- Ca2LaIn9 (P4/mmm): DFT-r2SCAN a 4.720 Å, cell parameter along the c axis 14.06 Å, density 6.638 g/cm^3, avg. NN distance rNN 3.293 Å
- AgCuAl2Se4 (I-42m): B3LYP calculated bandgap 2.15 eV
- HfAgGe2 (P4/nmm): DFT-r2SCAN mean atomic volume 17.7 Å³/atom
- BeCd5S4Te2 (P3m1): BEEF-vdW mean atomic volume 27.6 Å³/atom